First-principles data

r²SCAN run on Ba2GaO3 in #2 finished: ρ = 5.30 g/cm³, decomposition energy ΔEd (compound minus competing phases) = 66 meV atom⁻¹, energy of cohesion = 5.05 eV/atom
r²SCAN run on PdHf2O6 in #15 finished: ρ = 9.30 g/cm³, decomposition energy ΔEd (compound minus competing phases) = 117 meV atom⁻¹, energy of cohesion = 6.33 eV/atom
r²SCAN run on Mn3FeAl11 in #1, non-spin-polarized finished: ρ = 4.22 g/cm³, energy of cohesion = 3.78 eV/atom
r²SCAN run on La2AgO4 in P21/c finished: ρ = 6.87 g/cm³, decomposition energy ΔEd (compound minus competing phases) = 200 meV atom⁻¹, energy of cohesion = 5.68 eV/atom
r2SCAN+U+rVV10 run on Ni2TiRuCl12 in #149 finished: ρ = 3.20 g/cm³, decomposition energy ΔEd (compound minus competing phases) = 7 meV atom⁻¹
r2SCAN+rVV10 run on Mn3HTe2Br in #17 finished: ρ = 4.98 g/cm³, decomposition energy ΔEd (compound minus competing phases) = 94 meV atom⁻¹, energy of cohesion = 3.25 eV/atom
r2SCAN+rVV10 run on rhombohedral silver bismuth diselenide finished: ρ = 8.08 g/cm³, decomposition energy ΔEd (compound minus competing phases) = -9 meV atom⁻¹, energy of cohesion = 3.11 eV/atom; vs expt.: AgBiSe2 (P-3m1): density 7.95 g/cm³ (300 K, X-ray density)
r²SCAN run on NiAl3Ge in R3m finished: ρ = 4.27 g/cm³, energy of cohesion = 4.18 eV/atom, total density of states (TDOS) at EF = 0.181 per eV per atom
r²SCAN run on La3B2 in #127 finished: ρ = 5.94 g/cm³, energy of cohesion = 5.14 eV/atom, total density of states (TDOS) at EF = 0.52 per eV per atom
r²SCAN run on BaCrHfO6 in #4 finished: ρ = 5.83 g/cm³, decomposition energy ΔEd (compound minus competing phases) = 95 meV atom⁻¹, energy of cohesion = 6.11 eV/atom
r²SCAN run on CoAuO2 in #194 finished: ρ = 10.92 g/cm³, decomposition energy ΔEd (compound minus competing phases) = -69 meV atom⁻¹, energy of cohesion = 4.38 eV/atom
r²SCAN run on Cu2SiO5 in #2 finished: ρ = 3.73 g/cm³, decomposition energy ΔEd (compound minus competing phases) = 49 meV atom⁻¹, energy of cohesion = 4.81 eV/atom